Computed values

crystal	space group	case	functional	remark	substitution energy [eV]
MgHg3ZnTe5	Cm	I substituting for Te (site 3 of 5), 1 in 15	DFT (LDA)	doubtful: it includes the strain energy of another functional's geometry	0.34
Mg₂NiO₄	Imma	Co_Ni, 1 out of 8	r²SCAN+rVV10	-	-0.38
Al8PAs6Sb	Pmm2	Sn substituting for Sb, 1 in 4	AM05	doubtful: it includes the strain energy of another functional's geometry	1.56
Cs2TeI4	I4/mmm	Sb substituting for Te, 1 in 4	DFT-r2SCAN	-	0.00
Gd₃InO₆	R3̄	Zn_In (site 2 of 2), 1 out of 4	PET-OMat-S (machine-learned potential)	-	1.40
delta-Al₃Ni₂	P3̄m1	Mo_Al (6-fold site), 1 out of 18	DFT-r2SCAN	doubtful	2.91
Pb2SnS2Se	Pm	Br substituting for S (site 4 of 4), 1 in 8	DFT-PBEsol	-	0.06
HfNb₂Mo₃N₆	P312	Ta_Nb (site 2 of 2), 1 out of 6	DFT-r2SCAN	-	0.10
antifluorite dilithium oxide	-	H_O, 1 out of 16	DFT-r2SCAN	-	8.05
Al2O3	Pm	Cl substituting for O (site 8 of 9), 1 in 18	r²SCAN+D3(BJ)	-	5.24
InGa₂B₂As₅	R3m	Si_B (site 2 of 2), 1 out of 8	optB86b-vdW	doubtful: it includes the strain energy of another functional's geometry	-0.58
CaRhGe3	I4mm	Cd substituting for Ca, 1 in 5	DFT (LDA)	doubtful: it includes the strain energy of another functional's geometry	3.07
MgLaCuP₂	P3m1	Sb_Mg, 1 out of 6	PBEsol+D3	doubtful: it includes the strain energy of another functional's geometry	3.03
Sr₃SiO₅ (strontium oxyorthosilicate)	P4/ncc	Bi_Sr (6-fold site), 1 out of 12	DFT-HSE06	-	5.91
2H-tantalum disulphide	P6₃/mmc	Cd_Ta, 1 out of 8	HSE06+D3(BJ)	-	4.41
η-carbide-type Ti₄Cu₂O	-	Ni_Cu, 1 out of 8	DFT-r2SCAN	-	-0.71